DFT results

bulk solid phase of CuCl (F-43m), etch reaction CuCl(s) + CH3COOH(g) → Cu(CH3COO)(g) + HCl(g) by r²SCAN+rVV10 → overall reaction energy per atom removed 3.40 eV
third transition state in the aqueous cleavage of the Si-Si bond of SiH(SiH3)(OH)-SiH3 (a cluster model of silicon) by water, 3 further explicit waters, in pure water, associative path; at this point: H transfer by ωB97M-V/SMD//B3LYP-D4 → charge of the central Si in Knizia's intrinsic atomic orbital scheme 1.23 e, IAO partial charge of the leaving silicon atom -0.05 e
the gas-phase dissociative ionization e⁻ + Nb(SH)2 → Nb(SH)⁺ + SH + 2 e⁻ by r²SCAN-D4//ωB97X-D3(BJ) (remark: not checked against measurements) → thermochemical threshold at 0 K 10.76 eV
amorphous Ga-Zn oxide (Ga:Zn = 1:2), O atom (bonded to 1 Ga and 2 Zn; to 1 Ga and 3 Zn without the defect; 3.08 Å from the defect) at an O vacancy (charge +2; the missing O was bonded to 2 Ga and 2 Zn; nearest metals Ga at 2.1 Å, Zn at 2.4 Å, Zn at 2.8 Å, Ga at 3.0 Å and Zn at 3.4 Å) by HSE06 on r²SCAN geometries (remark: such values missed their lab check; a learned potential made the glass; includes a lasting rearrangement of the glass) → C_Q(¹⁷O) 2.99 MHz
beta-Si3N4 (0001) with 6.0 OH and 6.0 NH groups per nm², inhibitor layer of butanal (bound by butanal + H* → C4H9O*), 1.50 nm² surface unit cell by optB88-vdW//r²SCAN+rVV10 (remark: r2SCAN+rVV10 missed its lab check on layers' densities and losses; the slab has a lower form; this layer may not form) → ΔE_rxn per added molecule, 4 → 4.7 nm⁻² -0.64 eV, ΔE_rxn per added molecule, 4.7 → 5.3 nm⁻² -0.77 eV, ΔE_rxn per added molecule, 5.3 → 6 nm⁻² -0.49 eV, ΔE_rxn per added molecule, 6 → 6.7 nm⁻² 4.26 eV
organosilicate glass (SiCOH) with CH3/Si = 2/3 (Si27C18O45H54 model), reaction Si-O + NH3 → Si-NH2 + H-O of one molecule with one Si-O bond, one typical bond, r = 1.63 Å, θ(Si–O–Si) = 148°, nearest neighbors of attacked Si: 3 O and 1 C, of leaving O: 2 Si by r²SCAN+rVV10 (remark: the glass is a bond-switching model) → ZPVE contribution to the reactant-complex energy (w.r.t. the infinitely separated molecule and glass) 0.06 eV, ZPE correction to the reaction energy (from the gas-phase molecule and pristine glass) 0.06 eV
wurtzite AlN with 4.17% Y on the cation sublattice, unstressed, disorder represented by a single Al46Y2N48 quasirandom cell by r²SCAN (remark: the same calculation in r2SCAN+rVV10 missed its lab check) → ordinary component of the high-frequency dielectric tensor, E ⊥ c 4.32, electronic contribution-only relative permittivity ε∞,33, 3 ∥ c 4.49
the gas-phase reaction Ga(nBu)Cl2 → GaHCl2 + C4H8, C4H8: 1-butene by transition-state theory on ωB97M-V//PBE0-D3(BJ) (remark: not checked against measurements) → log10(k∞/s⁻¹) at 200 °C -6.8, log10(k∞/s⁻¹) at 300 °C -3.3, log10(k∞/s⁻¹) at 400 °C -0.8
aqueous cleavage of the Si-H bond of SiH(SiH3)2-H (a cluster model of silicon) by HF with acetic acid, reactants plus 3 explicit H2O, preformed etchant complex conc. 1 M, associative mechanism by ωB97M-V/SMD//B3LYP-D4 (remark: this method missed its lab check) → ΔGRC relative to isolated reactants (T = 25 °C) 30.4 kJ/mol, ΔGIM relative to the sum of the isolated reactants (adduct intermediate, T = 25 °C) 84.0 kJ/mol, Gibbs energy ΔG of the post-reactive complex relative to the reactants at infinite separation (25 °C) -36.1 kJ/mol
RhSi (P213), free-standing 0.59 nm diameter [110] nanowire, 14 atoms per repeat, as Rh7Si7 by PBEsol on rescaled r²SCAN geometries (remark: not checked against measurements) → energy per atom relative to the bulk crystal at 0 K 1.264 eV atom⁻¹, effective surface energy γ_eff at 0 K (excess energy per nominal area) 2.33 J m-2
reaction Ru(acac)3(g) + SiH3CH3(g) → RuSi(s) + 2 CH2CCCCH2(g) + 6 CO(g) + 19/2 H2(g), acac: acetylacetonate by ωB97M(2) with measured sublimation enthalpies and rev-vdW-DF2's formation energy of the solid (remark: the same calculation in ωB97M-V missed its lab check) → ΔH(298 K) of reaction 13.35 eV
amorphous SiO2 with 4.1 OH per nm², reaction O-H* + SiMe(NMe2)3 → O-SiMe(NMe2)2* + HNMe2 (SiMe(NMe2)3 = tris(dimethylamino)(methyl)silane), 1.45 nm² cell by r²SCAN+rVV10 (remark: not checked against measurements; one patch of a glass that a learned potential made; the slab has a lower form) → ΔE, separated reactants → adsorbed products -1.58 eV, reaction energy from the separated reactants to the separated products -1.30 eV, energy required to desorb the gaseous product 0.29 eV